Calculated properties

| compound | symmetry | system | functional | remark | result | lab value |
|---|---|---|---|---|---|---|
| In₇P₅As₂ | R3m | - | r²SCAN | - | min. optical phonon freq. at Γ (imag. as negative) 28.91 1/cm; lattice thermal conductivity at 300 K, averaged over x, y and z 26.88 W/mK; lattice thermal conductivity perpendicular to the c axis at 300 K 29.23 W/mK; phonon thermal conductivity along the c-axis at 300 K 22.16 W/mK; κ_l,avg (300 K, no isotope scattering) 26.98 W/mK | - |
| fluorine | R3̄m | 4.5 GPa | HSE06+D3 | - | min. optical phonon freq. at Γ (imag. as negative) 25.47 1/cm | - |
| TaNiCu | P6̄m2 | - | GGA-PBEsol | - | min. optical phonon freq. at Γ (imag. as negative) 97.67 1/cm; basal-plane ρ_e-ph at 300 K 26.46 μΩ cm; phonon-limited electrical resistivity ρ_c at 300 K 21.35 μΩ cm; λ 0.675; electron mean free path at 300 K 3.632 nm | - |
| TiRuRhMg | F4̄3m | - | PET-MAD-S 1.6 (machine-learned potential) | - | min. optical phonon freq. at Γ (imag. as negative) 188.1 1/cm | - |
| Y₆C₃Se₂S | C2/m | biaxial ε_∥ = +1.5%, (001) plane | PET-MAD-S 1.6 (machine-learned potential) | - | min. optical phonon freq. at Γ (imag. as negative) 117.6 1/cm | - |
| LaZnAl | Imm2 | +2% (001) biaxial strain, out-of-plane dimension fixed | SevenNet-0 (machine-learned potential) | - | min. optical phonon freq. at Γ (imag. as negative) 41.74 1/cm | - |
| Heusler NbRu₂Al | - | - | PET-MAD-S 1.6 (machine-learned potential) | - | min. optical phonon freq. at Γ (imag. as negative) 194.9 1/cm | - |
| aluminum phosphide | P4₂/mnm | ε_[001] = -3%, uniaxial | r²SCAN | - | min. optical phonon freq. at Γ (imag. as negative) 47.89 1/cm; lattice thermal conductivity at 300 K, averaged over x, y and z 51.73 W/mK; lattice thermal conductivity perpendicular to the c axis at 300 K 45.06 W/mK; phonon thermal conductivity along the c-axis at 300 K 65.07 W/mK; κ_l,avg (300 K, no isotope scattering) 51.73 W/mK | unstrained AlP (F-43m): thermal conductivity 0.9 W/(cm K) (300 K) |
| SrB₂PtO₆ | R3̄ | 2 GPa | GGA-PBEsol | - | min. optical phonon freq. at Γ (imag. as negative) 121.9 1/cm; orientationally averaged electronic relative permittivity ε_r,∞ 4.476; orientationally averaged refractive index in the long-wavelength limit 2.116; Δn (n_e − n_o) -0.407 | - |
| ordered Zn₀.₈Hg₀.₂Se₀.₂Te₀.₈ | I4̄ | - | MACE-MPA-0 (machine-learned potential) | - | min. optical phonon freq. at Γ (imag. as negative) 41.82 1/cm | - |
| SrMgAu₅ | I4̄m2 | - | PET-MAD-S 1.6 (machine-learned potential) | - | min. optical phonon freq. at Γ (imag. as negative) 45.94 1/cm | - |
| Ga₅Al₂SbAs₆ | R3m | - | PET-OMAD-S+D3(BJ) (machine-learned potential) | - | min. optical phonon freq. at Γ (imag. as negative) 30.39 1/cm | - |
| MgHg₅Se₄Te₂ | P3m1 | in the MgCd₅Se₄Te₂ lattice | GGA-PBEsol | - | min. optical phonon freq. at Γ (imag. as negative) 13.88 1/cm | - |
| ScAg₂Si₂ | I4/mmm | - | GGA-PBEsol | - | min. optical phonon freq. at Γ (imag. as negative) 82.37 1/cm | - |
| φ-AgIn₂ | I4/mcm | - | GGA-PBEsol | - | min. optical phonon freq. at Γ (imag. as negative) 51.72 1/cm | - |
| MgPb3SnS5 | R3m | -3.6% uniaxial strain along [0001], other dimensions held | PET-OMAD-S (machine-learned potential) | - | min. optical phonon freq. at Γ (imag. as negative) 38.67 1/cm | - |
| Al₂Se₅ | C2/m | ε_[010] = -1%, uniaxial | r2SCAN+D3(BJ) | - | min. optical phonon freq. at Γ (imag. as negative) -46.63 1/cm | - |
| ordered Mg₀.₄Cd₀.₂Zn₀.₄Te | Imm2 | - | r²SCAN | - | min. optical phonon freq. at Γ (imag. as negative) 32.43 1/cm; lattice thermal conductivity at 300 K, averaged over x, y and z 6.049 W/mK; κ_l,avg (300 K, no isotope scattering) 6.237 W/mK | - |
| ordered Sr₀.₅Ca₀.₅Bi₂O₄ | Cm | biaxial ε_∥ = +1.2%, (100) plane | PET-OMAD-S+D3(BJ) (machine-learned potential) | - | min. optical phonon freq. at Γ (imag. as negative) 34.44 1/cm | - |
| vanadium digermanide | I4/mmm | - | PET-OMat-S (machine-learned potential) | - | min. optical phonon freq. at Γ (imag. as negative) 156.2 1/cm | - |
| Be3As2 | P63/mmc | - | DFT-LDA | - | min. optical phonon freq. at Γ (imag. as negative) -279.6 1/cm; orientationally averaged electronic relative permittivity ε_r,∞ 11.16; orientationally averaged refractive index in the long-wavelength limit 3.341; Δn (n_e − n_o) 0.375 | - |
| Hg₄Zn₃Se₂Te₅ | R3m | biaxial ε_∥ = +1.6%, (112̄0) plane | r²SCAN | - | min. optical phonon freq. at Γ (imag. as negative) 15.39 1/cm | - |
| ZrHfSe2Te2 | P2/m | on the lattice of ZrTiSe2Te2 | rev-vdW-DF2 | - | min. optical phonon freq. at Γ (imag. as negative) 53.56 1/cm | - |
| SrCdCu4O6 | Pmm2 | +2.4% biaxial strain in the (001) plane | GGA-PBEsol | - | min. optical phonon freq. at Γ (imag. as negative) 52.58 1/cm | - |
| Pd₃AgCu₂ | P3̄m1 | [112̄0]–[0001] shear strain: +3.6% | GGA-PBEsol | - | min. optical phonon freq. at Γ (imag. as negative) 45.56 1/cm | - |
| MnNi₅ | Cmmm | [100]–[010] shear strain: +3.38% | MEAM (force field) | - | min. optical phonon freq. at Γ (imag. as negative) 178.3 1/cm | - |
| Al3PAs2 | P63mc | - | GGA-PBEsol | - | min. optical phonon freq. at Γ (imag. as negative) 44.93 1/cm; orientationally averaged electronic relative permittivity ε_r,∞ 9.119; lattice thermal conductivity at 300 K, averaged over x, y and z 39.57 W/mK; lattice thermal conductivity perpendicular to the c axis at 300 K 45.04 W/mK; phonon thermal conductivity along the c-axis at 300 K 28.63 W/mK; κ_l,avg (300 K, no isotope scattering) 39.57 W/mK | - |
| In4Ga2P3As3 | Pmm2 | - | r²SCAN | - | min. optical phonon freq. at Γ (imag. as negative) 44.05 1/cm; lattice thermal conductivity at 300 K, averaged over x, y and z 17.47 W/mK; κ_l,avg (300 K, no isotope scattering) 17.59 W/mK | - |
| MgCu₂SiS₄ | Pmn2₁ | - | GGA-PBEsol | - | min. optical phonon freq. at Γ (imag. as negative) 58.22 1/cm; orientationally averaged electronic relative permittivity ε_r,∞ 6.897; orientationally averaged refractive index in the long-wavelength limit 2.626 | - |
| Sc2AlP | Cmcm | - | GGA-PBEsol | - | min. optical phonon freq. at Γ (imag. as negative) 80.05 1/cm | - |
| gallium(I) bromide | C2/m | in the GaCl lattice | DFT-LDA | doubtful: differences from other cells or methods may come from unequal k-meshes, smearings or other settings | min. optical phonon freq. at Γ (imag. as negative) -29.41 1/cm | - |
| TiSe2 | P63mc | -0.8% biaxial strain in the (0001) plane | HSE06+D3(BJ) | - | min. optical phonon freq. at Γ (imag. as negative) 30.34 1/cm | - |